Calculated properties

* reaction TaH(NH3)Cp2* → TaH(NH2)Cp2* + H* on N-terminated ε-TaN(10-11): r²SCAN+rVV10//rev-vdW-DF2 (remark: this method puts whole depositions too far uphill; an adsorbate's ring lies on the surface, and has nearly left its metal) reaction energy relative to isolated adsorbed species, without coadsorbate interactions -1.59 eV
* otherwise bare GaAs(110), reaction PHC(CH3)3* → PH* + H* + CH2C(CH3)2(g) (β-hydride elimination; the group's β H atom goes to a surface As atom that is three or more bonds from its site) at two bonded surface atoms (Ga-PHC(CH3)3 and As-H), in-plane supercell area 1.35 nm²: rev-vdW-DF2//r²SCAN+rVV10 (remark: not checked against measurements) reaction energy ΔE_r to the isolated products 1.93 eV, ΔE(ads. products), pre-desorption reaction energy 1.63 eV, desorption energy of the volatile product 0.30 eV
* reaction SiH3CH3* → CH3* + SiH3* on Co/Si-terminated CoSi(100) precovered with 3.2 Me-amd per nm², 1.56 nm² cell, Me-amd: N,N'-dimethylacetamidinate: RPBE//rev-vdW-DF2 (remark: not checked against measurements; it may split as it lands; the layer has a lower arrangement that the search missed) reaction energy relative to isolated adsorbed species, without coadsorbate interactions 0.22 eV
* amorphous-phase La2Hf2O7, reaction La-O + NH3 → La-NH2 + H-O of one molecule with one La-O bond, lowest among the bonds of this kind examined: r²SCAN+rVV10 (remark: this method missed its lab check on reaction energies; a learned potential made the glass; the search is unsure in glasses with a metal; the energy may include a settling of the glass) net reaction energy E_rxn (reference: molecule in vacuum and empty glass matrix, negative values favorable) -0.21 eV
* reaction Rh(hfac)(CO)2* + H* → Rh(CO)2* + Hhfac* on Rh(100), Hhfac: hexafluoroacetylacetone (enol), hfac: hexafluoroacetylacetonate: optB88-vdW//rev-vdW-DF2 (remark: this method puts whole depositions too far uphill) reaction energy relative to isolated adsorbed species, without coadsorbate interactions 0.10 eV
* the reaction MoF6* → MoF5* + F* on Si-terminated Mo5Si3(110): rev-vdW-DF2 (remark: this method puts whole depositions too far uphill) reaction energy relative to isolated adsorbed species, without coadsorbate interactions -1.41 eV
* cleavage of COOH* into CO2* and H* on Al/Cu-terminated η2-CuAl(001) (setting with b shortest and a longest): rev-vdW-DF2 (remark: not checked against measurements) reaction energy relative to isolated adsorbed species, without coadsorbate interactions -0.52 eV
* GaN(0001) with 75 % F coverage relative to top-layer Ga, ligand transfer F* + Si(CH3)4 → CH3* + SiF(CH3)3, which hands CH3 to a top Ga atom (originally bonded to 3 N and 3 F), 1.40 nm² slab cell: r²SCAN+rVV10 (remark: not checked against measurements; other bonds change too; the polar slab has an unscreened field) ΔE_rxn from the most strongly bound state found to the separated products 1.42 eV
* the reaction Mo((CH3)3CN)2(N(CH3)2)2* → Mo((CH3)3CN)2(CH3NCH2)(N(CH3)2)* + H* on Mo(110) precovered with 14.3 Si per nm², 1.75 nm² cell: optB88-vdW//rev-vdW-DF2 (remark: this method puts whole depositions too far uphill; an adsorbed state may be short-lived; the surface itself rearranges) reaction energy relative to isolated adsorbed species, without coadsorbate interactions -0.38 eV
* decomposition of adsorbed CHC(O)CO to adsorbed CHCO and adsorbed CO on the Ir(100) surface: optB88-vdW//rev-vdW-DF2 (remark: not checked against measurements) reaction energy relative to isolated adsorbed species, without coadsorbate interactions -1.45 eV
* reaction Co(tmeda)Cl2* + Si(CH3)3* → Co(tmeda)Cl* + SiCl(CH3)3* on Co(0001), tmeda: tetramethylethylenediamine: r²SCAN+rVV10//rev-vdW-DF2 (remark: this method puts whole depositions too far uphill; a bond is so stretched that an adsorbate may be little more than its pieces; a pose with a barely broken bond is lower) reaction energy relative to isolated adsorbed species, without coadsorbate interactions 1.16 eV
* α-cristobalite SiO2(101) with 4.9 single silanols per nm², reaction O-Ni(iPr-amd)* + H2 → O-NiH* + HiPr-amd (co-reactant's ligand exchange; following O-H* + Ni(iPr-amd)2 → O-Ni(iPr-amd)* + HiPr-amd; the grafted Ni is bonded to one O and one OH of the surface; iPr-amd = N,N'-diisopropylacetamidinato), 1.63 nm² cell: RPBE//r²SCAN+rVV10 (remark: not checked against measurements; the reference surface isn't in its lowest form; the reference surface relaxed to a lower form) reaction energy ΔE, separated reactants → separated products 0.48 eV, reaction energy ΔE, separated reactants → adsorbed products (before desorption) -0.54 eV, desorption energy of the volatile product 1.02 eV
* the reaction CCHCHCCHC* → CCHCHC* + CHC* on Al/Ru-terminated RuAl(110): optB88-vdW//rev-vdW-DF2 (remark: not checked against measurements) reaction energy relative to isolated adsorbed species, without coadsorbate interactions -0.10 eV
* CH3NH2* dissociation to CH2NH2* and H* on Mo/Si-terminated t-MoSi2(110): optB88-vdW//rev-vdW-DF2 (remark: not checked against measurements) reaction energy relative to isolated adsorbed species, without coadsorbate interactions 0.48 eV
* reaction TiCpCl2* → TiCl2* + (Cp)* on Si/Ti-terminated Ti5Si3(0001): rev-vdW-DF2 (remark: this method puts whole depositions too far uphill; the program warned about an electronic state; an adsorbate's ring lies on the surface, and has nearly left its metal) reaction energy relative to isolated adsorbed species, without coadsorbate interactions 0.18 eV
* the reaction CHCN* → CH* + CN* on Ni/Si-terminated NiSi(010) (axes b < a < c): optB88-vdW//rev-vdW-DF2 (remark: not checked against measurements) reaction energy relative to isolated adsorbed species, without coadsorbate interactions -0.19 eV
* dissociation of adsorbed CCNH into adsorbed CCN and H on Pt(111): rev-vdW-DF2 (remark: not checked against measurements) reaction energy relative to isolated adsorbed species, without coadsorbate interactions 0.00 eV
* the reaction Al(CH3CH(CH2)CH3)(Me-amd)* → Al(CH3CH(CH2)CH3)* + Me-amd* on Al/Cu-terminated θ-CuAl2(101), Me-amd: N,N'-dimethylacetamidinate: r²SCAN+rVV10//rev-vdW-DF2 (remark: this method puts whole depositions too far uphill) reaction energy relative to isolated adsorbed species, without coadsorbate interactions 0.35 eV
* silicon-rich amorphous SiN:H containing 13 at.% hydrogen (modeled as Si52N56H16), reaction Si-H + H2 → Si-H + H2 of one molecule with one Si-H bond, at one 1.49 Å bond picked for a low transition state, with the attacked Si bonded to 1 H, 2 N and 1 Si, and the leaving H to 1 Si: rev-vdW-DF2 on r²SCAN+rVV10 geometries (remark: the same calculation in r2SCAN+rVV10 missed its lab check on reaction energies; the glass is a bond-switching model; an exchange, so it measures only a rearrangement of the glass) reaction energy ΔE (from the isolated molecule and bare glass, byproduct released as gas, negative if favorable) 0.00 eV
* CN* ⟶ C* + N* on Ni2Al3(10-11) with Al termination: rev-vdW-DF2 (remark: not checked against measurements) reaction energy relative to isolated adsorbed species, without coadsorbate interactions -1.85 eV
* otherwise H-passivated Ge(001)-2×1 surface, reaction I* + H* → HI(g) (recombinative desorption) at neighbouring atoms of two dimers in one row (Ge-I and Sn-H), in-plane supercell area 2.56 nm²: rev-vdW-DF2//r²SCAN+rVV10 (remark: not checked against measurements) reaction energy ΔE_r to the isolated products 1.82 eV
* reaction Ti(cyclo[CCHCHCHCHCH])* → Ti* + cyclo[CCHCHCHCHCH]* on Si/Ti-terminated C54-TiSi2(131) (axes a < b < c): RPBE//rev-vdW-DF2 (remark: this method puts whole depositions too far uphill) reaction energy relative to isolated adsorbed species, without coadsorbate interactions 0.83 eV
* reaction of adsorbed WCl6 with adsorbed AlH3 to form adsorbed WCl5 and AlH3Cl on W(110): r²SCAN+rVV10//rev-vdW-DF2 (remark: this method puts whole depositions too far uphill) reaction energy relative to isolated adsorbed species, without coadsorbate interactions -4.09 eV
* bond-breaking step that turns adsorbed SiF3I into adsorbed SiF2I plus fluorine adatom on Co/Si-terminated CoSi2(110): RPBE//rev-vdW-DF2 (remark: not checked against measurements) reaction energy relative to isolated adsorbed species, without coadsorbate interactions -0.60 eV
* the reaction CH3CH2I* → C2H5* + I* on Ru(0001) precovered with 4.9 I per nm², 1.02 nm² cell: r²SCAN+rVV10//rev-vdW-DF2 (remark: not checked against measurements) reaction energy relative to isolated adsorbed species, without coadsorbate interactions -0.65 eV
* Si(111) with every top Si atom bearing a single Cl, etch step Cl(g) → Cl (on the site's own Si), with the surface's Si-Si and Si-Si (the named bond) parted, and Si-Cl formed (the first reaction of Cl• near the Si-Si back bond of (*Si)2SiCl2; once the site has reacted with 1 Cl2), 1.15 nm² slab cell: rev-vdW-DF2//r²SCAN+rVV10 (remark: not checked against measurements; an adsorbed atom starts beneath the surface; includes the strain of a crowded layer; its electronic state is in doubt; without the halogen atom's spin-orbit coupling) reaction energy ΔE_r from the isolated reactants to the product -2.65 eV
* hydroxylated α-Al2O3(0001), with 15.3 bridging OH per nm², reaction O-H* + (O)2InMe* → (O)3In* + CH4 (later ligand exchange; following O-H* + InMe3 → O-InMe2* + CH4 and then O-H* + O-InMe2* → (O)2InMe* + CH4; the grafted In is bonded to two O and one OH of the surface), A_cell = 1.37 nm²: RPBE//r²SCAN+rVV10 (remark: not checked against measurements) ΔE_rxn (to separated products) 1.16 eV, ΔE to the adsorbed products (before desorption) 1.21 eV, energy of desorption of the volatile reaction product -0.05 eV
* amorphous-phase GeSe, reaction Ge-Se + CH3OH → Ge-OCH3 + H-Se of one molecule with one Ge-Se bond, arithmetic mean across 3 typical bonds: rev-vdW-DF2 on r²SCAN+rVV10 geometries (remark: the same calculation in r2SCAN+rVV10 missed its lab check on reaction energies; a learned potential made the glass; many such bonds gave no path; at some sites the search may have missed a lower form; at some sites it includes a lasting rearrangement of the glass) net reaction energy E_rxn (reference: molecule in vacuum and empty glass matrix, negative values favorable) 1.52 eV
* the reaction cyclo[C(CH3)(SiI)CHCHCHCH]* → cyclo[C(CH3)(Si)CHCHCHCH]* + I* on Sc/Si-terminated ScSi(010) (axes c < a < b): r²SCAN+rVV10//rev-vdW-DF2 (remark: not checked against measurements) reaction energy relative to isolated adsorbed species, without coadsorbate interactions -2.71 eV
* amorphous-phase CaMgSi2O6, reaction Ca-O + NH3 → Ca-NH2 + H-O of one molecule with one Ca-O bond, one Ca–O bond (2.38 Å, chosen for a low saddle-point energy), Ca under attack 5-fold coordinated by O, leaving O shared by 1 Si and 3 Ca at 112°, 118° and 136° to the bond: r²SCAN+rVV10 (remark: this method missed its lab check on reaction energies; a learned potential made the glass; other bonds change too; the search is unsure in glasses with a metal) net reaction energy E_rxn (reference: molecule in vacuum and empty glass matrix, negative values favorable) 0.63 eV
* Si0.5Ge0.5(100)-(2×1) surface, each dimer atom capped by one H, etch step H(g) → H (on its neighbour Si), with the surface's Ge-Si parted (the first reaction of H• near the Ge-Si dimer bond of (*Si)2(*SiH)GeH), near the site: one Si atom starts bonded to H at 1.49, Ge at 2.38, Ge at 2.39, Ge at 2.44 Å, 1.22 nm² cell: r²SCAN+rVV10 (remark: not checked against measurements; one random arrangement of the alloy) reaction energy ΔE_r from the isolated reactants to the product -1.21 eV
* (0001) surface of β-Si3N4 covered with NH2 (6.0 nm⁻²) and NH (6.0 nm⁻²), reaction N-SiH2(NEt2)* + NH2 → N-SiH2(NEtCHMe)* + NH3 (hydrogen abstraction by a radical; following N-H* + SiH2(NEt2)2 → N-SiH2(NEt2)* + HNEt2; the grafted Si is bonded to one NH of the surface), A_cell = 1.50 nm²: r²SCAN+rVV10 (remark: not checked against measurements) overall reaction energy ΔE (isolated reactants → isolated products) -0.80 eV, ΔE (separated reactants → adsorbed products, before desorption) -0.96 eV, energy of desorption of the volatile reaction product 0.16 eV